Simulation summary

Formula, Case, Theory, Remark, Result
HfO₂ (polar orthorhombic Pca2₁) doped with Y on 6.25% of the cation sublattice and charge-balanced by vacancies on 1.56% of O sites, "(111) film, -2% biaxial strain, Hf₃₀Y₂O₆₃ SQS cell, homogeneous polarization switching via the tetragonal phase", DFT-PBEsol, not checked against measurements, "barrier height for polarization switching 51.7 meV per formula unit; relative energy of the reversed state (initial state = 0, dopants not redistributed) 18.4 meV per formula unit; switched charge density along c divided by two (P_s) 52.5 μC cm⁻²"
polar orthorhombic (Pca21) ZrO₂ with Al on 3.12% of the cation sites and V on 3.12% of the cation sites, "σ = 0, Zr₃₀AlVO₆₄ SQS (one configuration), lowest path found for P reversal of 32 f.u., no constraint on the path", DFT (LDA), not checked against measurements, barrier height for polarization switching 9.3 meV per formula unit
wurtzite Zn₀.₆₇Mg₀.₃₃O doped with Li on 8.33% of cation sites and charge-compensated by vacancies on 4.17% of the O sites, "σ = 0, Zn₂₈Mg₁₆Li₄O₄₆ SQS (one configuration), lowest path found for P reversal of 48 f.u., no constraint on the path", HSE06 on r2SCAN+rVV10 geometries, not checked against measurements, barrier height for polarization switching 51.7 meV per formula unit
"AlN (wurtzite), Be content 4.17% and Ge content 4.17% of cation sites", "σ = 0, Al₄₄Be₂Ge₂N₄₈ SQS (one configuration), lowest path found for P reversal of 48 f.u., no constraint on the path", HSE06 on r2SCAN+rVV10 geometries, not checked against measurements, barrier height for polarization switching 89.2 meV per formula unit